Simulation summary

According to r2SCAN + T-matrix and Boltzmann transport, a Li substitutional on C (Li_C) in 4H-SiC (4H polytype, C k site, charge state +3, off-site Li resembling an interstitial-vacancy pair, free-carrier scattering neglected, directionally averaged) (remark: this method missed its lab check on dopants that give free carriers; the defect's scattering is probably a little low) has a lattice thermal conductivity (LTC) with 1 × 10^17 defects/cm^3 at T = 300 K of 426 W/(m K), a lattice thermal conductivity at 300 K for a defect concentration of 1 × 10¹⁸ cm⁻³ of 409 W/(m K), a 300 K lattice thermal conductivity at a defect density of 1E19 cm-3 of 323 W/(m K) and a lattice thermal conductivity at 300 K for a defect concentration of 1 × 10²⁰ cm⁻³ of 167 W/(m K).